DFT results

Task: estimate the PET-OMat-S (machine-learned potential) result for the neutral S vacancy (site 2 of 2) in Pb₈S₄Se₃Te in P-1, no. 2 (32-atom cell, chemical potentials of the pure elements).
Answer: formation energy E_f 2.05 eV